Calculated properties

With r2SCAN+rVV10, we obtain for the band of the antisymmetric deformation of CH3 bonded to C (2 modes per cell) at the reacting site after the step O-MoCl4* + AlEt3 → O-MoEtCl3* + AlEt2Cl (earlier: MoCl5 binds at O-H and loses Cl as HCl) on low-cristobalite SiO2(101) (single-silanol coverage: 4.9 nm⁻²) (simulation cell of 1.6 nm²) (remark: not checked against measurements; the product may have lower forms) an infrared intensity (per cell, field normal to the surface) of 0.2 km/mol.
Calculations on a Zn atom (bonded to 3 O; to 4 O without the defect; 1.70 Å from the defect) at an O vacancy (charge 0; the missing O was bonded to 3 Zn; nearest metals Zn at 1.5 Å, Zn at 1.7 Å, Zn at 1.7 Å, Zn at 2.9 Å and Zn at 3.2 Å) in amorphous In-Zn oxide (In:Zn = 1:2) with HSE06 on r2SCAN geometries (remark: such values missed their lab check; a learned potential made the glass) yield a quadrupole coupling C_Q of ⁶⁷Zn of -22.1 MHz.
Calculations on 6L WSe2 with layer sequence AbA–BcB–CaC–BcB–CaC–AbA (bottom to top) (registry given bottom first, anions in caps) with rev-vdW-DF2 (remark: not checked against measurements; sensitive to the choice of valence shells) yield an interlayer binding energy (per interface) of 22.49 meV/Å².
Calculations on the band of the antisymmetric N-C stretch of CH3 bonded to N (mixed with the rock of CH3 bonded to N; the 3rd highest in wavenumber of 3 such; 2 modes per cell) at the reacting site after the step Ti(NMe2)4 → Ti(NMe2)3* + NMe2* on pristine Ru(0001) (simulation cell of 1.0 nm²) with DFT-PBEsol (remark: the product may have lower forms) yield a mean length of the stretching bonds of 1.456 Å.
Calculations on vanadium incorporated on the yttrium sublattice in cubic Y2O3 (Ia-3) (6-fold O-coordinated Y site, mean distance 2.28 Å, total magnetic moment 1 μB for q = +1 and 2 μB for q = 0) with DFT-HSE06 (remark: such energies were too low in their lab check) yield a vertical emission energy if radiative (electron capture at charge +1) of 1.85 eV and a vertical photoionization energy (electron release from charge 0) of 4.26 eV.
Calculations on vacancy-mediated bismuth diffusion in hexagonal Os (P6_3/mmc) (substitutional on the Os site, paired with V_Os) with PBEsol on r2SCAN geometries (remark: not checked against measurements) yield a migration barrier (within the (001) plane) of 3.59 eV, a upper bound on the migration barrier (in all three dimensions) of 3.72 eV, a top of the highest hop in which the guest moves (above the lowest guest-vacancy pair) of 0.91 eV and a solute-vacancy binding energy (positive if they attract) of 1.30 eV.
With LAK on r2SCAN geometries, we obtain for a Zn atom (bonded to 4 O; 3.71 Å from the defect) at interstitial H (charge -1; as H on metal; nearest metals Zn at 1.5 Å, Zn at 1.8 Å, Zn at 1.9 Å, Zn at 2.9 Å and Zn at 3.4 Å) in amorphous In-Ga-Zn oxide (In:Ga:Zn = 2:1:3) (remark: such values missed their lab check; a learned potential made the glass; usually not the lowest form at this charge; includes a lasting rearrangement of the glass) a quadrupole coupling C_Q of ⁶⁷Zn of 10.2 MHz.
With DFT-r2SCAN, we obtain for BP (F-43m) (in tension along [111], other stresses relaxed) (remark: not checked against measurements) an engineering tensile strain at the peak stress of 15 %.
With optB86b-vdW on r2SCAN geometries, we obtain for vacancy-mediated copper diffusion in orthorhombic Ir1 Si1 (Pnma) (Ir-site species + V_Ir pair, cell setting b < a < c, chemical-potential range cut off by elemental precipitation or spontaneous vacancies, stability against other compounds not imposed) (remark: the same calculation in r2SCAN missed its lab check; an upper bound; diffusion in real samples may be far faster) an activation energy of diffusion with equilibrium vacancies (Ir-rich) of 4.47 eV and an activation energy of diffusion with equilibrium vacancies (Si-rich) of 3.18 eV.
With DFT-r2SCAN, we obtain for an In atom (bonded to 5 O; 2.69 Å from the defect) at interstitial H (charge +1; as a hydroxyl; nearest metals In at 2.6 Å, In at 2.7 Å, In at 2.8 Å, Zn at 3.0 Å and In at 3.1 Å) in amorphous In-Zn oxide (In:Zn = 1:1) (remark: such values missed their lab check, which had only other elements; a learned potential made the glass) a quadrupole coupling C_Q of ¹¹⁵In of -212 MHz and a field-gradient asymmetry η of 0.45.
Calculations on an In atom (bonded to 6 O; 3.66 Å from the defect) at interstitial H (charge +1; as a hydroxyl; nearest metals In at 2.4 Å, In at 2.4 Å, In at 2.7 Å, Ga at 2.7 Å and Ga at 2.9 Å) in amorphous In-Ga oxide (In:Ga = 2:1) with LAK on r2SCAN geometries (remark: such values missed their lab check, which had only other elements; a learned potential made the glass) yield a quadrupole coupling C_Q of ¹¹⁵In of 152 MHz.
With DFT-r2SCAN, we obtain for an O atom (bonded to 3 In and 1 Zn; 3.07 Å from the defect) at an O vacancy holding one H (charge +1; as H on metal; the missing O was bonded to 2 In and 2 Zn; nearest metals Zn at 1.9 Å, Zn at 1.9 Å, In at 2.1 Å, In at 2.5 Å and Zn at 3.7 Å) in amorphous mixed oxide of indium, gallium and zinc in the atomic proportions 3:1:1 (remark: such values missed their lab check; a learned potential made the glass) a quadrupole coupling C_Q of ¹⁷O of 1.03 MHz and a field-gradient asymmetry η of 0.78.
With DFT-PBEsol, we obtain for the band of the symmetric Co-C stretch of CH bonded to two C and Co (one mode per cell) at the reacting site after the step CoCp(CO)2 → Co(C5H5)(CO)* + CO* on pristine Rh(111) (simulation cell of 1.0 nm²) (remark: not checked against measurements; the product may have lower forms) an infrared intensity (per cell, field normal to the surface) of 1.7 km/mol.
With ωB97M-V//ωB97X-D3(BJ), we obtain for the gas-phase dissociative ionization e⁻ + ScCp2(SH) → ScCp(SH)⁺ + Cp + 2 e⁻ (remark: not checked against measurements) a thermochemical threshold energy at 0 K of 10.28 eV.
Calculations on an O atom (bonded to 2 Ga and 1 Zn; 3.09 Å from the defect) at interstitial H (charge -1; as H on metal; nearest metals Zn at 1.6 Å, Zn at 1.8 Å, Ga at 3.1 Å, Ga at 3.1 Å and Zn at 3.3 Å) in amorphous GaZnO_x (Ga/Zn = 1/1) with DFT-r2SCAN (remark: not checked against measurements; a learned potential made the glass; usually not the lowest form at this charge; without the cell's charged background, about 0.2 eV higher per unit of positive charge; with the core hole its sign may differ) yield an initial-state O 1s binding-energy shift (relative to its element's mean in the defect-free film) of -0.10 eV and an initial-state O 1s binding-energy shift (relative to the same atom without the defect) of 0.01 eV.
With PBEsol ΔSCF on r2SCAN+rVV10 geometries, we obtain for a Cl atom (bonded to 3 Cu of the surface) of the adsorbed product of the step WCl5 → WCl4* + Cl* on bare Cu(111) surface (coverage 1.14 × 10¹⁴ cm⁻²) (remark: not checked against measurements; may be in another magnetic state; the product may have lower forms) a core-level Cl 2p3/2 binding-energy shift (relative to Cl bonded to H in gaseous HCl, after adding the adsorbate-free surface's work function) of -4.18 eV.
With optB88-vdW//rev-vdW-DF2, we obtain for fluorine adatom layer on the aluminum-terminated Ni2Al3(10-11) surface (A = 1.21 nm²) (remark: not checked against measurements; the surface itself rearranges; at best metastable in rev-vdW-DF2; may be far too high, as forms that rebuild the surface were set aside) a mean formation energy per adsorbate (16.5 per nm², against F2(g)) of -4.59 eV.
With r2SCAN+rVV10, we obtain for a neutral Ge atom on C's site in unterminated diamond(001) surface in its 2×1 reconstruction (surface supercell of 1.01 nm²) (remark: this method missed its lab check; includes a rearrangement of the surface) a segregation energy from the ninth atomic layer to the top atomic layer (negative if favourable) of -5.71 eV and a segregation energy from the ninth atomic layer to the third atomic layer (under a dimer row) (negative if favourable) of -1.29 eV.
With DFT-r2SCAN, we obtain for N on O's site next to interstitial H in MgO (Fm-3m) (charge +1, Cs but nearly C3v symmetry, local vibrational mode: the 2nd highest of 3, a bend or wag of H across its bond to N) a harmonic wavenumber of 1177 cm-1, a harmonic wavenumber (D in place of the defect's H) of 860 cm-1 and a harmonic wavenumber (²⁶Mg in place of ²⁴Mg at a Mg 1.88 Å from the defect's H) of 1175 cm-1.
With r2SCAN ΔSCF on r2SCAN+rVV10 geometries, we obtain for a Br atom (bonded to 3 W of the surface; one of 2 alike) of reacted TiBr4 (split into Br2Ti (on W) and 2 × Br (on W)) on bare W(110) surface (coverage 0.88 × 10¹⁴ cm⁻²) (remark: its lab check passed, but had no case like this; other products may be lower) a core-level Br 3d5/2 binding energy (from the Fermi level, calibrated to one measured line) of 69.93 eV.
Calculations on gaseous Y(vinyl)3 (name: trivinylyttrium) with ωB97X-D3(BJ) yield a Hirshfeld charge on the Y atom of 0.68 e and a Hirshfeld charge on each vinyl ligand of -0.23 e.
With optB88-vdW//rev-vdW-DF2, we obtain for the reaction Si3H8* + Cl* → SiH3SiH2SiH2* + HCl* on Si-terminated MnP-type RhSi(011) (axes b < a < c) precovered with 7.6 Cl per nm² (A = 1.58 nm²) (remark: the same calculation in rev-vdW-DF2 missed its lab check on clean surfaces' barriers; an adsorbed state may be short-lived; the layer rearranges into a higher form than its reference, and a lower one may exist) an activation barrier from the separately adsorbed reactants of 1.22 eV.
Calculations on SiHF2 adsorbed on Si-terminated ZrSi2(021) (axes c < a < b) with r2SCAN+rVV10//rev-vdW-DF2 (remark: the same calculation in rev-vdW-DF2 missed its lab check) yield a formation energy (against HF(g), SiH4(g) and H2(g)) of -3.61 eV.
With r2SCAN+rVV10, we obtain for hexagonal S2 W1 (P6_3/mmc) (polytype 2H, shear plane (10-10), shear direction [-12-10], other σij = 0) (remark: this method missed its lab check; in r2SCAN+rVV10 an instability sets in before the peak) an ideal shear strength (first peak of the true stress) of 13.4 GPa and a ratio of the ideal strength to the shear modulus of 0.136.
Calculations on the aqueous conversion of [Ru(NO3)(OH)3(H2O)2] (octahedral, triplet, ligand bound by 1 O) to [Ru(NO3)(OH)3(H2O)] (trigonal bipyramidal, singlet, ligand bound by 1 O) (balanced by liquid water; ligand, in any protonation state: nitrate) with r2SCAN-D4/SMD//B3LYP-D4 with no outer waters (remark: not checked against measurements) yield a standard Gibbs energy change at 25 °C of 7.7 kJ/mol.
Calculations on TiO2-terminated tetragonal SrTiO3(001), initially clean, with 14.9 HF nm⁻² adsorbed (cell area 1.21 nm²) with r2SCAN+rVV10 (remark: a rebuilt layer, which a real surface needn't reach; from a provisional projection) yield a mean ICOHP of the intact back bonds to O before the modification (lifted surface Sr bonded to 5 F of the added atoms) of -0.61 eV and a mean ICOHP of the intact back bonds to O after the modification (lifted surface Sr bonded to 5 F of the added atoms) of -0.61 eV.
Calculations on the reaction Zr* + 4 F* + 3 CH4(g) → Zr vacancy + ZrF(CH3)3(g) + 3 HF(g) at a top Zr atom (originally bonded to 6 F; already out on the surface, 6.4 Å from its lattice site) on fluorinated m-ZrO2(-111) with 18.0 F/nm² (after surface restructuring, in a cell of 1.33 nm²) with r2SCAN+rVV10 (remark: this method missed its lab check on which materials etch; the last uptake includes an O atom's return to its site; the surface has many rebuilt forms, and lower ones may exist; the surface is metastable, as it has a lower form) yield an overall reaction energy per atom removed of 9.96 eV.
With LAK on r2SCAN geometries, we obtain for an In atom (with a share of the trapped electrons; neighbours O at 2.11, 2.15, 2.15 and 2.21 Å; nearest metal In at 2.86 Å; 3.98 Å from the defect) at interstitial H (charge -1; as a hydroxyl; nearest metals In at 2.5 Å, In at 2.6 Å, In at 2.8 Å, In at 3.0 Å and In at 3.3 Å) in amorphous InGaO_x (In/Ga = 3/1) (remark: such values missed their lab check, which had only other elements; a learned potential made the glass; it may ionize in a larger cell; metals trap two of the electrons, and in HSE06 such forms are almost never as stable as charge +1) a quadrupole coupling C_Q of ¹¹⁵In of 244 MHz and a field-gradient asymmetry η of 0.63.
Calculations on the reaction CH3C(CH3)NC(CH2)NCH(CH2)CH2* → CH3C(CH2)NC(CH2)NCH(CH2)CH2* + H* on Ni/Si-terminated NiSi(010) (axes b < a < c) with rev-vdW-DF2 (remark: this method missed its lab check) yield an activation barrier from the adsorbed reactant of 0.59 eV.
With DFT-HSE06, we obtain for an interfacial N dangling bond backed by three Ga, with F added, in Si3N4 on the polar faces of GaN (N-face GaN(000-1)/Si3N4, interface no. 2, 1.1 Å on the GaN side) (remark: one site in one model; shallow levels aren't counted; a lower structure may be missing; the passivant doesn't stay bonded at the defect; the defect moves or rebonds away from this site) a stable charge with the Fermi level at the VBM of GaN of 0.00 e and a stable charge with the Fermi level at the CBM of GaN of -2 e.
With HSE06-D3(BJ) on r2SCAN+rVV10 geometries, we obtain for one NO molecule + free-standing holey graphene (six-atom ring vacancy, 6 rim atoms each decorated with a single H) (remark: r2SCAN+rVV10 missed its lab check on the few such cases measured; partly strain, at r2SCAN+rVV10's lattice constant) an energy relative to the free gas (at the transition state for passing through) of 1.59 eV.
With rev-vdW-DF2//r2SCAN+rVV10, we obtain for the etch reaction FeF3(s) + Hacac(g) → FeF2(acac)(g) + HF(g) of bulk FeF3 crystal (R-3c) (remark: only r2SCAN+rVV10 has a lab check's verdict) an overall reaction energy per atom removed of 1.37 eV.